Simulation summary

[r²SCAN] Nb₂N₃ (C2/c): V/N = 11.9 Å³ per atom
[r²SCAN] Cu₃FeS₈ (R3̄): V/N = 15.3 Å³ per atom